Calculated properties

Q: What does r²SCAN ΔSCF give for the Be-F pair (Be_Ga–F_N) in hexagonal gallium nitride (charge +1, atom: F with 3 Ga at 2.10 to 2.15 Å and 1 Be at 2.60 Å, part of the defect) (remark: such values missed their lab check, which had only other elements)?
A: The core-level F 1s binding-energy shift (relative to F on N's site at charge +2) is -0.55 eV, the initial-state part of the F 1s shift (relative to F on N's site at charge +2) is -0.71 eV and the final-state (screening) part of the F 1s shift (relative to F on N's site at charge +2) is 0.16 eV.

Q: What does r²SCAN ΔSCF on r²SCAN+rVV10 geometries give for an F atom (bonded to C; F-C 1.35 Å; one of 2 alike) of intact adsorbed hexafluorobutadiene on bare cubic TaN(100), distorted (coverage 0.65 per nm²) (remark: not checked against measurements; the thin slab distorts; the surface is metastable, as it has a lower form; the slab is probably too thin, so it may be 0.4 eV off; at best metastable, as a reacted form is lower)?
A: The core-level F 1s binding-energy shift (relative to F bonded to C in gaseous C4F6, F-C 1.35 Å, after adding the adsorbate-free surface's work function) is -3.14 eV, the initial-state part of the F 1s shift (relative to F bonded to C in gaseous C4F6, F-C 1.35 Å, after adding the adsorbate-free surface's work function) is -0.64 eV and the final-state (screening) part of the F 1s shift (relative to F bonded to C in gaseous C4F6, F-C 1.35 Å, after adding the adsorbate-free surface's work function) is -2.50 eV.

Q: What does HSE06 ΔSCF on r²SCAN+rVV10 geometries give for an F atom (bonded to Xe, and to Ti of the surface) of intact adsorbed XeF2 on clean anatase-TiO2(101) slab (areal coverage of 0.86 per square nanometer) (remark: not checked against measurements; at best metastable, as a reacted form is lower; less sure, as electrons probably drifted into a level that the hole pulls down)?
A: The core-level F 1s binding-energy shift (relative to F bonded to Xe in gaseous XeF2) is -0.19 eV.

Q: What does r²SCAN ΔSCF on r²SCAN+rVV10 geometries give for an F atom (bonded to 3 Mo of the surface; one of 3 alike) of reacted ClF3 (split into Cl (on Mo) and 3 × F (on Mo)) on adsorbate-free Mo (110) facet (areal coverage of 0.89 per square nanometer) (remark: not checked against measurements; other products may be lower)?
A: The core-level F 1s binding-energy shift (relative to F bonded to Cl in gaseous ClF3, a mean over 3 such atoms, after adding the adsorbate-free surface's work function) is -3.89 eV, the initial-state part of the F 1s shift (relative to F bonded to Cl in gaseous ClF3, a mean over 3 such atoms, after adding the adsorbate-free surface's work function) is -0.68 eV and the final-state (screening) part of the F 1s shift (relative to F bonded to Cl in gaseous ClF3, a mean over 3 such atoms, after adding the adsorbate-free surface's work function) is -3.21 eV.

Task: estimate the r²SCAN ΔSCF on r²SCAN+rVV10 geometries result for an F atom (bonded to Cl) of intact adsorbed ClF3 on pristine monoclinic HfO2(-111) (areal coverage of 0.76 per square nanometer) (remark: not checked against measurements; at best metastable, as a reacted form is lower; less sure, as electrons probably drifted into a level that the hole pulls down).
Answer: core-level F 1s binding-energy shift (relative to F bonded to Cl in gaseous ClF3, 1.61 Å from its heavy neighbour) -5.21 eV and final-state (screening) part of the F 1s shift (relative to F bonded to Cl in gaseous ClF3, 1.61 Å from its heavy neighbour) -2.60 eV

Q: What does r²SCAN ΔSCF on r²SCAN+rVV10 geometries give for an F atom (bonded to Si of the surface) of reacted NF3 (split into FN (on Ge and Si), F (on Si) and F (on Ge)) on (100)-oriented Si0.5Ge0.5 with a bare surface (tilted dimers, p(2×2) superstructure) (areal coverage of 0.82 per square nanometer) (remark: not checked against measurements; one random arrangement of the alloy; other products may be lower)?
A: The core-level F 1s binding-energy shift (relative to F bonded to N in gaseous NF3) is -4.44 eV, the initial-state part of the F 1s shift (relative to F bonded to N in gaseous NF3) is -2.34 eV and the final-state (screening) part of the F 1s shift (relative to F bonded to N in gaseous NF3) is -2.10 eV.

Task: estimate the r²SCAN ΔSCF result for F on O's site next to Sb on Ge's site in rutile GeO2 in P42/mnm (charge 0, atom: F with 2 Ge at 1.88 to 1.95 Å, 1 Sb at 2.35 Å and 3 O at 2.37 to 2.43 Å, part of the defect) (remark: such values missed their lab check, which had only other elements).
Answer: core-level F 1s binding-energy shift (relative to F on O's site at charge +1) -1.22 eV, initial-state part of the F 1s shift (relative to F on O's site at charge +1) -1.19 eV and final-state (screening) part of the F 1s shift (relative to F on O's site at charge +1) -0.03 eV

Q: What does r²SCAN ΔSCF on r²SCAN+rVV10 geometries give for an F atom (bonded to Zr of the surface) of intact adsorbed ClF3 on hydroxylated (-111) surface of monoclinic ZrO2 with 4.5 bridging OH groups per nm² (areal coverage of 0.75 per square nanometer) (remark: not checked against measurements; at best metastable, as a reacted form is lower)?
A: The core-level F 1s binding-energy shift (relative to F bonded to Cl in gaseous ClF3, 1.71 Å from its heavy neighbour) is -3.57 eV, the initial-state part of the F 1s shift (relative to F bonded to Cl in gaseous ClF3, 1.71 Å from its heavy neighbour) is -1.55 eV and the final-state (screening) part of the F 1s shift (relative to F bonded to Cl in gaseous ClF3, 1.71 Å from its heavy neighbour) is -2.02 eV.